Computed values

wurtzite MgSe in P63mc, #186 by GGA-PBEsol -> frequency of the lowest Γ-point optical mode (negative values denote imaginary frequencies) 53.79 cm⁻¹, orientationally averaged electronic relative permittivity εr,∞ 4.725, orientationally averaged refractive index in the long-wavelength limit 2.174, extraordinary minus ordinary refractive index 0.030 [measured: MgSe (rock salt, Fm-3m): electronic permittivity 5.9, refractive index 2.44 (at 589 nm)]
TaBaPO2 in P4/mmm, #123 by SevenNet-l3i5 (machine-learned potential) -> frequency of the lowest Γ-point optical mode (negative values denote imaginary frequencies) -245.1 cm⁻¹
willemite-II Si3N4 in I-43d, +2% uniaxial strain along [111], other dimensions held by PET-OMAD-S (machine-learned potential) -> frequency of the lowest Γ-point optical mode (negative values denote imaginary frequencies) 263.5 cm⁻¹
NbTa3S8, freestanding sheet by GGA-PBEsol -> frequency of the lowest Γ-point optical mode (negative values denote imaginary frequencies) 87.05 cm⁻¹